Task: estimate the HSE result for a monovacancy adjacent to substitutional Be in cubic carbon [Fd$\bar{3}$m, #227] (most favourable atomic arrangement for each defect charge).
Answer: charge-state -1 relaxation volume, Fermi level pinned to the valence band edge 0.8 Å3, charge-state -1 relaxation volume, Fermi level pinned to the conduction band edge -0.1 Å3, lowest (most negative or least positive) strain derivative of the formation energy among defect orientations, (001) biaxial tension, charge state -1, Fermi level at the valence band maximum -53 meV/%, largest (most positive) strain derivative of the formation energy among defect orientations, (001) biaxial tension, charge state -1, Fermi level at the valence band maximum -18 meV/%, lowest slope of formation energy vs. tensile strain among defect orientations, uniaxial stress along [110], charge -1, Fermi level at the valence band maximum -140 meV/% and upper limit over orientations of the formation energy vs. tensile strain slope, uniaxial stress along [110], charge -1, Fermi energy at the valence band edge 87 meV/%

Q: What does r²SCAN give for a monovacancy adjacent to substitutional Sb in alpha-germanium (most favourable atomic arrangement for each defect charge) (remark: the spin is unsure)?
A: The charge-state -1 relaxation volume, Fermi level pinned to the valence band edge is -8.5 Å3, the charge-state -1 relaxation volume, Fermi level pinned to the conduction band edge is -15.9 Å3, the formation energy shift per percent of tensile biaxial (001) strain, q = -1, at E$_F$ = E$_V$ is 49 meV/%, the lowest slope of formation energy vs. tensile strain among defect orientations, uniaxial stress along [110], charge -1, Fermi level at the valence band maximum is 2 meV/% and the upper limit over orientations of the formation energy vs. tensile strain slope, uniaxial stress along [110], charge -1, Fermi energy at the valence band edge is 46 meV/%.

Q: What does DD-r2SCAN give for Hf on Ga's site next to Mg on Ga's site in beta-Ga2O3 [C2/m] (in its lowest form at each charge) (remark: not checked against measurements)?
A: The defect relaxation volume for q = 0 is 10.7 Å3, the slope of the defect formation energy versus biaxial strain in the (001) plane (tensile positive) for charge state 0 is -181 meV/% and the dE_f/dε (uniaxial stress ∥ [100], tensile ε > 0, q = 0) is -44 meV/%.

Q: What does DD-r2SCAN give for Zr on La's site next to a vacancy of La in hexagonal La2O3 [P-3m1] (in its lowest form at each charge) (remark: not checked against measurements)?
A: The charge-state -2 relaxation volume, Fermi level pinned to the valence band edge is 0.9 Å3, the charge-state -2 relaxation volume, Fermi level pinned to the conduction band edge is 0.0 Å3, the formation energy shift per percent of tensile biaxial (001) strain, q = -2, at E$_F$ = E$_V$ is -45 meV/%, the lowest slope of formation energy vs. tensile strain among defect orientations, uniaxial stress along [100], charge -2, Fermi level at the valence band maximum is -15 meV/% and the upper limit over orientations of the formation energy vs. tensile strain slope, uniaxial stress along [100], charge -2, Fermi energy at the valence band edge is 1 meV/%.

Q: What does DD-r2SCAN give for Hf on Al's site next to interstitial H in alpha-Al2O3 [R-3c] (in its lowest form at each charge) (remark: the pair may not be bound; not checked against measurements)?
A: The charge-state +2 relaxation volume, Fermi level pinned to the valence band edge is 16.1 Å3, the charge-state +2 relaxation volume, Fermi level pinned to the conduction band edge is 32.2 Å3, the formation energy shift per percent of tensile biaxial (001) strain, q = +2, at E$_F$ = E$_V$ is -157 meV/%, the lowest slope of formation energy vs. tensile strain among defect orientations, uniaxial stress along [100], charge +2, Fermi level at the valence band maximum is -83 meV/% and the upper limit over orientations of the formation energy vs. tensile strain slope, uniaxial stress along [100], charge +2, Fermi energy at the valence band edge is -9 meV/%.

Q: What does DD-r2SCAN give for a Si-for-As substitution adjacent to an O-for-As substitution in cubic gallium(III) arsenide (most favourable atomic arrangement for each defect charge)?
A: The defect relaxation volume for q = 0 is -15.9 Å3, the lowest (most negative or least positive) strain derivative of the formation energy among defect orientations, (001) biaxial tension, q = 0 is 79 meV/%, the upper bound over defect orientations of the formation energy change per unit tensile biaxial strain in the (001) plane, defect charge 0 is 97 meV/%, the lowest slope of formation energy vs. tensile strain among defect orientations, uniaxial stress along [110], charge 0 is 1 meV/% and the highest slope of formation energy vs. tensile strain among defect orientations, uniaxial stress along [110], charge 0 is 80 meV/%.

Task: estimate the HSE result for a Si-for-In substitution adjacent to a P-on-In antisite in ZB indium(III) phosphide (most favourable atomic arrangement for each defect charge) (remark: the pair may not be bound).
Answer: charge-state +3 relaxation volume, Fermi level pinned to the valence band edge -25.1 Å3, charge-state +3 relaxation volume, Fermi level pinned to the conduction band edge 17.5 Å3, lowest (most negative or least positive) strain derivative of the formation energy among defect orientations, (001) biaxial tension, charge state +3, Fermi level at the valence band maximum 91 meV/%, largest (most positive) strain derivative of the formation energy among defect orientations, (001) biaxial tension, charge state +3, Fermi level at the valence band maximum 120 meV/%, lowest slope of formation energy vs. tensile strain among defect orientations, uniaxial stress along [110], charge +3, Fermi level at the valence band maximum 45 meV/% and upper limit over orientations of the formation energy vs. tensile strain slope, uniaxial stress along [110], charge +3, Fermi energy at the valence band edge 64 meV/%

Q: What does HSE give for a Zn-for-Al substitution adjacent to a Be-for-Al substitution in wurtzite aluminium nitride (most favourable atomic arrangement for each defect charge) (remark: not checked against measurements)?
A: The charge-state -1 relaxation volume, Fermi level pinned to the valence band edge is 0.0 Å3, the charge-state -1 relaxation volume, Fermi level pinned to the conduction band edge is -7.0 Å3, the formation energy shift per percent of tensile biaxial (001) strain, q = -1, at E$_F$ = E$_V$ is -135 meV/%, the lowest slope of formation energy vs. tensile strain among defect orientations, uniaxial stress along [100], charge -1, Fermi level at the valence band maximum is -49 meV/% and the upper limit over orientations of the formation energy vs. tensile strain slope, uniaxial stress along [100], charge -1, Fermi energy at the valence band edge is -45 meV/%.

Task: estimate the r²SCAN result for Ar interstitial migration in hexagonal tantalum mononitride [P$\bar{6}$2m, #189] (via kick-out of N by Ar, at the rate-limiting saddle point for 3D diffusion, Ar coordinated by 4 Ta and 6 N, host N off-lattice) (remark: rough, from a coarse k-mesh).
Answer: trace of the relaxation volume tensor 21.8 Å3

Task: estimate the HSE result for a Si monovacancy adjacent to a Mg-for-Si substitution in 4H-carborundum (most favourable atomic arrangement for each defect charge) (remark: the spin is unsure; not checked against measurements).
Answer: charge-state +1 relaxation volume, Fermi level pinned to the valence band edge 9.2 Å3, charge-state +1 relaxation volume, Fermi level pinned to the conduction band edge 9.5 Å3, formation energy shift per percent of tensile biaxial (001) strain, q = +1, at E$_F$ = E$_V$ -198 meV/%, lowest slope of formation energy vs. tensile strain among defect orientations, uniaxial stress along [100], charge +1, Fermi level at the valence band maximum -133 meV/% and upper limit over orientations of the formation energy vs. tensile strain slope, uniaxial stress along [100], charge +1, Fermi energy at the valence band edge 23 meV/%

Q: What does HSE give for a Sn-for-Zn substitution adjacent to an Ag-for-Zn substitution in wurtzite zinc(II) oxide [P6$_3$mc, #186] (most favourable atomic arrangement for each defect charge) (remark: not checked against measurements)?
A: The charge-state +2 relaxation volume, Fermi level pinned to the valence band edge is 19.8 Å3, the charge-state +2 relaxation volume, Fermi level pinned to the conduction band edge is 25.0 Å3, the formation energy shift per percent of tensile biaxial (001) strain, q = +2, at E$_F$ = E$_V$ is -258 meV/%, the lowest slope of formation energy vs. tensile strain among defect orientations, uniaxial stress along [100], charge +2, Fermi level at the valence band maximum is -108 meV/% and the upper limit over orientations of the formation energy vs. tensile strain slope, uniaxial stress along [100], charge +2, Fermi energy at the valence band edge is -52 meV/%.

Q: What does HSEsol give for an Y-for-Hf substitution adjacent to a Ta-for-Hf substitution in monoclinic hafnium dioxide (most favourable atomic arrangement for each defect charge) (remark: not checked against measurements)?
A: The charge-state -1 relaxation volume, Fermi level pinned to the valence band edge is 6.5 Å3 and the charge-state -1 relaxation volume, Fermi level pinned to the conduction band edge is 4.7 Å3.

Q: What does r²SCAN give for a Mo-for-In substitution adjacent to an Al-for-In substitution in bixbyite indium sesquioxide [Ia$\bar{3}$, #206] (most favourable atomic arrangement for each defect charge) (remark: not checked against measurements)?
A: The charge-state +2 relaxation volume, Fermi level pinned to the valence band edge is -11.8 Å3 and the charge-state +2 relaxation volume, Fermi level pinned to the conduction band edge is -1.0 Å3.

Task: estimate the HSE result for La on Hf's site next to a vacancy of O in HfSiO4 [I41/amd] (in its lowest form at each charge) (remark: not checked against measurements).
Answer: charge-state +1 relaxation volume, Fermi level pinned to the valence band edge 14.1 Å3, charge-state +1 relaxation volume, Fermi level pinned to the conduction band edge 18.0 Å3, formation energy shift per percent of tensile biaxial (001) strain, q = +1, at E$_F$ = E$_V$ -201 meV/%, lowest slope of formation energy vs. tensile strain among defect orientations, uniaxial stress along [100], charge +1, Fermi level at the valence band maximum -111 meV/% and upper limit over orientations of the formation energy vs. tensile strain slope, uniaxial stress along [100], charge +1, Fermi energy at the valence band edge -80 meV/%

Task: estimate the r²SCAN result for interstitial C in tetragonal Ru$_2$Al$_3$ [I4/mmm, #139] (lowest-energy site, C coordinated by 2 Al and 4 Ru) (remark: rough, from a coarse k-mesh).
Answer: trace of the relaxation volume tensor 8.0 Å3

Q: What does r²SCAN give for one excess Ir atom in cubic cobalt disilicide [Fm$\bar{3}$m, #225] (on a Co site, having kicked out the Co atom)?
A: The relaxation volume in a 192-site supercell is 11.1 Å3, the nearest defect atom–Si distance is 2.42 Å and the Bader charge of the Ir defect atom is -2.61 e.

Task: estimate the DD-r2SCAN result for a monovacancy adjacent to substitutional Se in diamond cubic elemental silicon [Fd$\bar{3}$m, #227] (most favourable atomic arrangement for each defect charge).
Answer: charge-state -1 relaxation volume, Fermi level pinned to the valence band edge -13.8 Å3, charge-state -1 relaxation volume, Fermi level pinned to the conduction band edge -11.1 Å3, lowest (most negative or least positive) strain derivative of the formation energy among defect orientations, (001) biaxial tension, charge state -1, Fermi level at the valence band maximum 79 meV/%, largest (most positive) strain derivative of the formation energy among defect orientations, (001) biaxial tension, charge state -1, Fermi level at the valence band maximum 165 meV/%, lowest slope of formation energy vs. tensile strain among defect orientations, uniaxial stress along [110], charge -1, Fermi level at the valence band maximum 14 meV/% and upper limit over orientations of the formation energy vs. tensile strain slope, uniaxial stress along [110], charge -1, Fermi energy at the valence band edge 141 meV/%

Q: What does HSEsol give for an O-on-N antisite adjacent to a B-for-Si substitution in sinoite (disilicon dinitride oxide) (most favourable atomic arrangement for each defect charge) (remark: the pair may not be bound; not checked against measurements)?
A: The charge-state -2 relaxation volume, Fermi level pinned to the valence band edge is 1.8 Å3, the charge-state -2 relaxation volume, Fermi level pinned to the conduction band edge is -17.1 Å3, the formation energy shift per percent of tensile biaxial (001) strain, q = -2, at E$_F$ = E$_V$ is -160 meV/% and the first derivative of the defect formation energy with respect to tensile strain, [100] uniaxial stress, q = -2, Fermi level pinned at the top of the valence band is -55 meV/%.

Q: What does HSE give for S on As's site next to interstitial H in CuAu-I ordered InGaAs2 [P-4m2] (an ordered alloy, in its lowest form at each charge) (remark: the pair may not be bound; not checked against measurements)?
A: The charge-state +2 relaxation volume, Fermi level pinned to the valence band edge is 15.2 Å3, the charge-state +2 relaxation volume, Fermi level pinned to the conduction band edge is 48.3 Å3, the formation energy shift per percent of tensile biaxial (001) strain, q = +2, at E$_F$ = E$_V$ is -149 meV/%, the minimum strain derivative of the defect formation energy over orientations, uniaxial tension along [100] of the tetragonal cell, charge state +2, Fermi level at the VBM is -98 meV/% and the strain coefficient of the formation energy (tension positive) for uniaxial loading along [100] of the tetragonal cell with free lateral relaxation, most positive over orientations, charge +2, Fermi level at E$_V$ is -47 meV/%.

Q: What does DD-r2SCAN give for an Y-for-Zr substitution adjacent to a La-for-Zr substitution in baddeleyite (zirconium oxide) (most favourable atomic arrangement for each defect charge) (remark: not checked against measurements)?
A: The defect relaxation volume for q = 0 is 18.3 Å3, the slope of the defect formation energy versus biaxial strain in the (001) plane (tensile positive) for charge state 0 is -319 meV/% and the dE_f/dε (uniaxial stress ∥ [100], tensile ε > 0, q = 0) is -65 meV/%.

Task: estimate the HSE result for a native O interstitial adjacent to a Si-for-Y substitution in cubic yttrium(III) oxide (most favourable atomic arrangement for each defect charge) (remark: the pair may not be bound; not checked against measurements).
Answer: charge-state -3 relaxation volume, Fermi level pinned to the valence band edge 10.8 Å3, charge-state -3 relaxation volume, Fermi level pinned to the conduction band edge -3.2 Å3, lowest (most negative or least positive) strain derivative of the formation energy among defect orientations, (001) biaxial tension, charge state -3, Fermi level at the valence band maximum -169 meV/%, largest (most positive) strain derivative of the formation energy among defect orientations, (001) biaxial tension, charge state -3, Fermi level at the valence band maximum -62 meV/%, lowest slope of formation energy vs. tensile strain among defect orientations, uniaxial stress along [110], charge -3, Fermi level at the valence band maximum -119 meV/% and upper limit over orientations of the formation energy vs. tensile strain slope, uniaxial stress along [110], charge -3, Fermi energy at the valence band edge 27 meV/%

Task: estimate the HSE result for interstitial Cu adjacent to a Sn-for-Si substitution in α-quartz silicon dioxide (most favourable atomic arrangement for each defect charge) (remark: not checked against measurements).
Answer: charge-state +1 relaxation volume, Fermi level pinned to the valence band edge 23.1 Å3, charge-state +1 relaxation volume, Fermi level pinned to the conduction band edge 39.9 Å3, formation energy shift per percent of tensile biaxial (001) strain, q = +1, at E$_F$ = E$_V$ -101 meV/%, lowest slope of formation energy vs. tensile strain among defect orientations, uniaxial stress along [100], charge +1, Fermi level at the valence band maximum -85 meV/% and upper limit over orientations of the formation energy vs. tensile strain slope, uniaxial stress along [100], charge +1, Fermi energy at the valence band edge -4 meV/%

Q: What does DD-r2SCAN give for a Mg-for-B substitution in c-boron nitride (most favourable atomic arrangement for each defect charge) (remark: not checked against measurements)?
A: The charge-state -1 relaxation volume, Fermi level pinned to the valence band edge is 10.1 Å3, the charge-state -1 relaxation volume, Fermi level pinned to the conduction band edge is 9.5 Å3, the formation energy shift per percent of tensile biaxial (001) strain, q = -1, at E$_F$ = E$_V$ is -406 meV/% and the first derivative of the defect formation energy with respect to tensile strain, [110] uniaxial stress, q = -1, Fermi level pinned at the top of the valence band is -205 meV/%.

Q: What does r²SCAN give for a Ta-for-Hf substitution adjacent to a C-for-O substitution in ordered Hf$_{0.5}$Zr$_{0.5}$O$_2$ [Pc, #7] (ordered alloy, lowest-energy configuration for each charge state) (remark: not checked against measurements)?
A: The charge-state +3 relaxation volume, Fermi level pinned to the valence band edge is 4.5 Å3, the charge-state +3 relaxation volume, Fermi level pinned to the conduction band edge is 10.8 Å3, the formation energy shift per percent of tensile biaxial (001) strain, q = +3, at E$_F$ = E$_V$ is -99 meV/% and the first derivative of the defect formation energy with respect to tensile strain, [100] uniaxial stress, q = +3, Fermi level pinned at the top of the valence band is -47 meV/%.

Task: estimate the r²SCAN result for interstitial C in hexagonal niobium mononitride [P$\bar{6}$m2, #187] (most stable, C replaces an N atom and kicks it out, 1 N around C, host N displaced off lattice sites) (remark: rough, from a coarse k-mesh).
Answer: trace of the relaxation volume tensor 10.0 Å3

Q: What does DD-r2SCAN give for a Li-for-Mg substitution adjacent to a Li-for-Mg substitution in cubic magnesia [Fm$\bar{3}$m, #225] (most favourable atomic arrangement for each defect charge) (remark: not checked against measurements)?
A: The defect relaxation volume for q = 0 is 1.6 Å3.

Task: estimate the HSE result for interstitial Ca in cubic boron monoarsenide [F$\bar{4}$3m, #216] (in the lowest-energy configuration along its migration path) (remark: not checked against measurements).
Answer: charge-state +2 relaxation volume, Fermi level pinned to the valence band edge 28.6 Å3 and charge-state +2 relaxation volume, Fermi level pinned to the conduction band edge 26.5 Å3

Q: What does r²SCAN give for interstitial O next to a vacancy of Al in AuAl2 [Fm-3m] (remark: a host atom left its site as it relaxed; only metastable, as the same atoms are lower as a pair)?
A: The relaxation volume in a 192-site supercell is 5.9 Å3, the nearest defect atom–Al distance is 1.78 Å, the O defect to vacant-site-center distance is 1.47 Å and the Bader charge of the O defect atom is -1.56 e.

Q: What does HSE give for interstitial H adjacent to a Cl-for-Se substitution in zinc-blende ZnSe [F$\bar{4}$3m, #216] (most favourable atomic arrangement for each defect charge) (remark: not checked against measurements)?
A: The defect relaxation volume for q = 0 is 5.3 Å3, the lowest (most negative or least positive) strain derivative of the formation energy among defect orientations, (001) biaxial tension, q = 0 is -48 meV/%, the upper bound over defect orientations of the formation energy change per unit tensile biaxial strain in the (001) plane, defect charge 0 is 45 meV/%, the lowest slope of formation energy vs. tensile strain among defect orientations, uniaxial stress along [110], charge 0 is -24 meV/% and the highest slope of formation energy vs. tensile strain among defect orientations, uniaxial stress along [110], charge 0 is 51 meV/%.